Computed values

Task: estimate the rev-vdW-DF2 result for O(ads) on the (Si,Ti)-terminated (210) face of TiSi (axes b < c < a, the most weakly bound atom of an adsorbed layer of 10.3 O atoms/nm² (10 per cell), with the others left on the surface, most stable site).
Answer: height of O above the clean surface's top atoms 0.29 Å, distance from O to the nearest Si 1.72 Å, distance from O to the nearest Ti 1.97 Å, distance from O to the nearest other O of the layer 2.64 Å and Bader charge of O -1.40 e